{"formula": "AlN (aluminum nitride)", "case": "B-for-Al substitution complexed with a Hf-for-Al substitution, charge 0, spin 1/2, about C1 symmetry, nucleus: Al with 4 N at 1.87 to 1.89 Å, 3.06 Å from the atom with the most spin", "xc": "PBEsol on HSE06 geometries", "²⁷Al CQ [MHz]": 3.71, "spin density integrated over the atom's Voronoi cell [electrons]": 0.015}